DFT results

| crystal | symmetry | case | method | maximum displacement of a host atom from its unrelaxed position [Å] |
|---|---|---|---|---|
| InGa₆AsSb₆ | P1 | neutral As self-interstitial (Asᵢ), 42-atom supercell | PBEsol | 1.487 |